Calculated properties

| compound | case | theory | remark | +1/-1 charge-state transition level measured downward from the CBM (each charge at its preferred site, non-hydride configurations excluded at -1) [eV] | Ec − E(+1/-1), lowest-energy site for each charge state [eV] |
|---|---|---|---|---|---|
| hydrogen interstitial in melt-quenched amorphous InGaZnO4 (270 K/ps) | structure 8, 168 atoms per cell | HSE06 hybrid DFT | a learned potential made the glass; not checked against measurements; the RPA puts such levels lower in energy | -0.84 | -0.30 |